With r2SCAN+D3(BJ), we obtain for Au2ZnAl2(010) (#59) (4.3 Å thin film) a surface energy of 1.23 J/m².
With PET-OMat-S+D3(BJ) (machine-learned potential), we obtain for the (110) surface of NiTeO4 (Imma) (6.4 Å film) (remark: not the ground state) a surface energy of 0.88 J/m².